First-principles data

* hydroxylated m-HfO2(-111) with 2.3 terminal and 2.3 bridging OH per nm², reaction O-H* + SiMeCl3 → O-SiMeCl2* + HCl (first ligand exchange), simulation cell of area 1.31 nm²: RPBE//r2SCAN+rVV10 (remark: not checked against measurements; that state lies past the path's highest saddle) pre-reaction adsorption energy (negative = energetically favorable) 0.26 eV
* In_Al defect near the interface between amorphous Al2O3 and the amorphous InGaZn4O7 beneath it, 5.1 Å into the amorphous Al2O3 from interface 2, at a site bonded to 5 O, Fermi level at the VBM of amorphous InGaZn4O7, against tetragonal In and fcc Al: r2SCAN (remark: one site in one model; not checked against measurements) defect formation energy in charge state 0 4.03 eV
* polar Pca2₁ HfO2 containing Mg on 6.25% of cation sites together with compensating O-site vacancies on 3.12% of O sites, (001) thin film under -2% epitaxial strain, equal biaxial, one Hf30Mg2O62 SQS supercell, single-domain, Cartesian 1 along the longest lattice vector of the polar cell, 3 along +P with fluorite as the zero of polarization: PBEsol (remark: not checked against measurements) d33,f (clamped film, out-of-plane) -0.12 pm/V
* GaN, Mg–F complex (Mg_Ga–F_i), defect charge 0, Cs point symmetry: PBEsol at r2SCAN's lattice length of the defect's F-N bond 1.504 angstrom, length of the defect's Mg-F bond 1.874 angstrom
* monoclinic ZrO2 in P21/c, Tc on Zr's site, charge -1, spin 1, about C1 symmetry, nucleus: O with 2 Zr at 2.04 to 2.13 Å and 1 Tc at 2.10 Å, 2.1 Å from the atom with the most spin: r2SCAN on HSE06 geometries ¹⁷O CQ -2.82 MHz, Voronoi spin population of the atom 0.037 electrons
* ZrSSe (S-Zr-Se from the bottom) on SnS2 bilayer in AbC CbA stacking, stacking listed bottom to top, anions in uppercase, layers strained to a common in-plane lattice constant: LDA (remark: not checked against measurements) total energy relative to the AbC AcB stacking 50.20 meV per unit cell, interlayer separation measured between the facing planes of atoms 3.447 angstrom, electrostatic potential difference (vacuum above minus vacuum below) -174.1 mV
* Cu in Fm-3m, cubic, substitutional Zr-F pair (both on Cu sites), periodic simulation cell of 108 sites: RPBE on rescaled r2SCAN geometries (remark: the same calculation in r2SCAN missed its lab check on indium's pairs in Cu and Ag; the interaction reaches far, so further shells and periodic images may matter) E_bind for the most energetically favourable geometry found (positive if bound) 0.935 eV
* heavily vanadium-doped ZnO (P63mc, 2.78% of the zinc replaced, 1.2×10²¹ dopant atoms/cm³), periodically repeated neutral dopants, lattice constants fixed at the undoped r2SCAN values, no SOC: TASK on r2SCAN geometries (remark: not checked against measurements) mean energy of the majority-spin V d level in the conduction band above the valence band edge 3.70 eV, bottom of the V d level in the majority-spin channel of the conduction band, relative to the valence band maximum 3.55 eV, majority-spin V d band top in the conduction band, referenced to the valence band maximum 3.94 eV, occupation of the V d level in the conduction band in the majority-spin channel 0.0 %, vanadium share of the majority-spin V d band in the conduction band 72 %
* Hf(CpH) adsorbed on Hf/N-terminated HfN(100): RPBE//rev-vdW-DF2 (remark: the same calculation in rev-vdW-DF2 missed its lab check; some starts fell apart, so it may be short-lived) formation energy referenced to solid Hf and gas-phase CH4 and H2 6.97 eV
* gaseous La(OMe)3, name: trimethoxolanthanum: binary-encounter-Bethe (BEB) theory on G0W0 levels//ωB97X-D3(BJ) (remark: not checked against measurements) kiz (Maxwellian, Te = 2 eV) 7.1e-16 m³/s, kiz (Maxwellian, Te = 3 eV) 5.2e-15 m³/s, kiz (Maxwellian, Te = 5 eV) 3.1e-14 m³/s, kiz (Maxwellian, Te = 10 eV) 1.5e-13 m³/s
* vapor-phase HI addition to VOCl3 producing V(OH)Cl3I: transition-state theory with Eckart tunneling on CCSD(T)//ωB97X-D3(BJ) (remark: not checked against measurements; may be far slower at low pressure; its basis overbinds saddles with such heavy atoms, so the barrier is probably too low) log₁₀ of the rate coefficient in cm³ molecule⁻¹ s⁻¹ at 100 °C in the high-pressure limit -29.1, log₁₀ of the rate coefficient in cm³ molecule⁻¹ s⁻¹ at 200 °C in the high-pressure limit -25.8, log₁₀ of the rate coefficient in cm³ molecule⁻¹ s⁻¹ at 300 °C in the high-pressure limit -23.6, log₁₀ of the rate coefficient in cm³ molecule⁻¹ s⁻¹ at 400 °C in the high-pressure limit -22.0
* amorphous SiBCN with 8% H (modelled as Si28B24N54C8H10), one NO molecule, at one cell's bottleneck, centred 1.73 Å from the nearest atom of the undisturbed glass, closest contact O to H 2.03 Å, at the transition state: r2SCAN+rVV10 (remark: the glass is a bond-switching model; the search can miss sites where the gas takes an electron or reacts; for the intact gas, which may also react with the glass; what the saddle joins is unconfirmed; the barrier is only a lower bound for its path; the top is approximate, as no saddle converged) highest harmonic frequency from the guest-only partial Hessian 1870 cm-1, 2nd highest harmonic frequency from the guest-only partial Hessian 270 cm-1, 3rd highest harmonic eigenfrequency of the guest with the glass immobilised 240 cm-1, harmonic wavenumber ν̃ of the 4th highest guest mode in a rigid glass matrix 190 cm-1, harmonic wavenumber ν̃ of the 5th highest guest mode in a rigid glass matrix 110 cm-1
* amorphous In-Zn oxide (In:Zn = 5:1), O atom (bonded to 3 In; 3.42 Å from the defect) at interstitial H (charge +1; as a hydroxyl; nearest metals In at 2.6 Å, In at 2.7 Å, In at 2.8 Å, In at 2.9 Å and In at 3.1 Å): r2SCAN (remark: such values missed their lab check; a learned potential made the glass) electric quadrupole coupling constant C_Q of the O-17 nucleus 6.09 MHz, η (EFG) 0.28
* Zn2SnO4 (P4122) with Ti on 3.12% of the Zn sites (7.7×10²⁰ cm⁻³), periodic array of neutral dopants, site beside 6 O, at the undoped r2SCAN lattice, no spin-orbit coupling: TASK on r2SCAN geometries (remark: not checked against measurements) calculated energy gap of the pure host crystal 2.894 eV
* gaseous ZnMe(NCO), name: (isocyanato)(methyl)zinc: binary-encounter-Bethe (BEB) theory on G0W0 levels//ωB97X-D3(BJ) (remark: not checked against measurements) electron-impact TICS at 12 eV 0.271 Å², electron-impact TICS at 15 eV 1.10 Å², electron-impact TICS at 20 eV 3.19 Å², electron-impact TICS at 30 eV 6.42 Å², electron-impact TICS at 50 eV 9.45 Å², electron-impact TICS at 70 eV 10.4 Å²
* β-Si3N4(0001) (NH2: 6.0 nm⁻², NH: 6.0 nm⁻²), band of the bend of NH bonded to two B and Si (the higher in wavenumber of 2 such; one mode per cell) at the reacting site after the step N-H* + B2H6 → N-B2H5* + H2, simulation cell of 1.5 nm²: rev-vdW-DF2 (remark: not checked against measurements; the product may have lower forms) infrared band strength per cell for out-of-plane polarisation 34 km/mol
* TaN in P-62m, hexagonal, interstitial B atom (B_i), other low-lying configuration, B substitutes for a kicked-out N, 1 N nearest neighbours, distorted N sublattice, 0.29 Å off the nearest ideal N site: r2SCAN (remark: rough, from a coarse k-mesh) Ω_rel 8.5 Å3
* α-Al2O3 in R-3c, Ga on Al's site next to a vacancy of Al, charge -2, spin 1/2, about C1 symmetry, nucleus: O with 4 Al at 1.86 to 2.04 Å, 2.48 Å from the atom with the most spin: DD-PBE0 on HSE06 geometries a_iso(¹⁷O) -19.6 MHz, uniaxial hyperfine constant b of the oxygen-17 nucleus (A∥ = a + 2b) -17.9 MHz, ¹⁷O CQ -1.02 MHz, Voronoi spin population of the atom 0.099 electrons
* the aqueous cleavage of the Si-Si bond of SiH3-SiH3 (a cluster model of silicon) by HF2⁻, 6 further explicit waters, etchant at 1 mol/L, direct path with no adduct: ωB97M-V/SMD//B3LYP-D4 (remark: this method missed its lab check) E_elec(RC) rel. to isolated reactants -6.3 kJ/mol, electronic energy of the transition state relative to the separated reactants (Si-F forms, Si-Si breaks and 2 H transfers) 71.9 kJ/mol, E_elec(PC) rel. to isolated reactants -114.3 kJ/mol
* ZrO2, tetragonal, S.G. P42/nmc, cation sites 6.25% La and 6.25% V, σ = 0, single SQS configuration, Zr28La2V2O64: PBEsol (remark: the same calculation in r2SCAN+rVV10 missed its lab check) relative energy with respect to the monoclinic phase -10.5 meV per formula unit
* Ga2O3 in the amorphous state, O atom (bonded to 3 Ga; 3.61 Å from the defect) at an O vacancy holding one H (charge +1; as H on metal; the missing O was bonded to 3 Ga; nearest metals Ga at 1.9 Å, Ga at 2.2 Å, Ga at 2.6 Å, Ga at 2.7 Å and Ga at 2.9 Å): LAK on r2SCAN geometries (remark: such values missed their lab check; a learned potential made the glass) electric quadrupole coupling constant C_Q of the O-17 nucleus 4.36 MHz
* AuAl2 in Fm-3m, free-standing 0.42 nm thick (110) film, 2 atomic layers, 300 K, current along [001]: PBEsol + non-self-consistent spin-orbit coupling on rescaled r2SCAN geometries (remark: not checked against measurements) width-normalised Sharvin conductance GSh/W 3.46 G₀/nm, ballistic Landauer conductance per cross-sectional area G/A 0.632 ×10¹⁵ S/m², ballistic conductance per area normalized to the bulk value 0.956, electrical conductivity normalized to the bulk value for the same constant relaxation time 0.720
* reaction Ru(Me-amd)2(CO)2* → Ru(Me-amd)2(CO)* + CO* on Ru(0001) precovered with 23.9 B per nm², 1.59 nm² cell, Me-amd: N,N'-dimethylacetamidinate: optB88-vdW//rev-vdW-DF2 (remark: the same calculation in rev-vdW-DF2 missed its lab check on clean surfaces' barriers; the barrier may be too high, as the path starts above the reactants' lowest state; the surface itself rearranges; the search may have missed a lower arrangement of the layer) transition-state level on the energy profile, with the gas-phase reactant as zero -0.09 eV
* interstitial O at the coincidence interface of Pnma NiSi(010) with two sheets of graphene, one solute atom in 1.13 nm², cells matched 4:21 at the surfaces, in-plane twist 12.6°, graphene strains 2.4% and 1%: rev-vdW-DF2 (remark: not checked against measurements; an idealized interface, with no sites tried inside the graphene) segregation energy from its most stable form, which pushes one Ni off its site into an interstice, in bulk NiSi (negative if bound) (most stable site) -3.28 eV
* hexagonal BN, N antisite on the B site (N_B), total magnetic moment 0 μB for q = +2 and 1 μB for q = +1: HISS + one-dimensional multiphonon theory with HSE06 coupling (remark: the repulsion is overstated; such values missed their lab check badly, and real capture can be far faster) σp (direct multiphonon, 300 K, q = +1) 1.2e-21 cm²
* Sn-doped cubic BN (F-43m) with 6.25% of the B sites substituted (5.3×10²¹ cm⁻³), periodically repeated neutral dopants, lattice constants fixed at the undoped r2SCAN values, no SOC: HSE06 on r2SCAN geometries (remark: this method missed its lab check) rigid-band conductivity effective mass of the pure host at the same free-electron density 0.468 m0, unscreened plasma energy of the undoped host in the rigid-band approximation at the same electron concentration 3.96 eV
* alpha-quartz GeO2 in P3121, interstitial Ni, in the lowest form on its migration path: HSE06 (remark: a rival form or path lies close; not checked against measurements) Ω_rel for q = +2 with EF at the valence-band maximum 0.1 Å3, Ω_rel for q = +2 with EF at the conduction-band minimum 18.0 Å3
* pristine AlN(10-10), ordered monolayer of the sulfonic acid C10H5F17O3S (R-SO3H → RSO3* + H*, R = 1H,1H,2H,2H-perfluorodecyl, H* on a surface anion), 3.24 molecules/nm², 1 per cell: r2SCAN+rVV10 on rev-vdW-DF2 geometries (remark: this kind of calculation missed its lab check; such changes were mostly too negative) Φ_coated − Φ_uncoated (step in E_vac at zero band bending) 0.09 eV
* the aqueous half-reaction [TeOF(OH)4]⁻ + 2 H⁺ + 2 e⁻ ⇌ [TeOF(OH)2]⁻ + 2 H2O: ωB97M-V/SMD//B3LYP-D4 with 12 explicit outer waters (remark: the method's mean absolute error on like measurements is 0.19 V; a species may have a lower form) standard reduction potential vs. SHE 1.01 V
* silicon diffusing through bulk aluminum: RPBE (remark: the same calculation in r2SCAN missed its lab check) activation energy for diffusion (including any defect formation energy) 1.11 eV
* clean Mo(110) surface, band of the bend of CH bonded to two C and two Mo (mixed with the C-C stretch of CH bonded to two C and two Mo; the 3rd highest in wavenumber of 7 such; 2 modes per cell) at the reacting site before the step C5H5* + H* → CpH (earlier: CpH dissociates at a bond to H), simulation cell of 1.1 nm²: PBEsol (remark: not checked against measurements) infrared band strength per cell for out-of-plane polarisation 0.2 km/mol
* RuSi in Pm-3m, cubic, substitutional vanadium impurity at the Ru site, Δμi ≤ 0 and vacancy E_f ≥ 0 as the only bounds on the rich limits, no limits from other compounds: optB86b-vdW on r2SCAN geometries (remark: not checked against measurements; the lone guest isn't fully relaxed) dissolution energy of V from bulk V (Ru-rich) 0.36 eV, dissolution energy of V from bulk V (Si-rich) -0.24 eV